| formula | symmetry | system | functional | ionisation energy [eV] | experimental value |
|---|---|---|---|---|---|
| monoclinic zinc tungstate | - | (001) facet, 7.5 Å thick layer | DFT-PBEsol | 7.37 | - |
| Cd₂MgO₆Zn₃ | P31m | (101̄0) facet, 10.2 Å thick layer | r2SCAN+D4 | 5.86 | - |
| titanium orthosilicate | Cmmm | (100) facet, 15.6 Å thick layer | HSE03 | 8.46 | - |
| wurtzite gallium(III) arsenide | - | (112̄0) facet, 4.0 Å thick layer | HSE06@PBE | 5.87 | GaAs (F-43m): ionisation energy 5.47 eV (vacuum-cleaved surface) |
| Mg2ZnO3 | P-3m1 | (10-10) surface, 5.1 Å film | DFT-PBEsol | 5.86 | - |
| Al4PN3 | - | sheet | DFT-HSE06 | 5.42 | - |
| Pb₄SSe₂Te | P4mm | (110) facet, 15.4 Å thick layer | DFT-PBEsol | 4.38 | - |
| aluminium oxide | R3̄ | (112̄0) facet, 9.6 Å thick layer | DFT-PBEsol | 7.34 | - |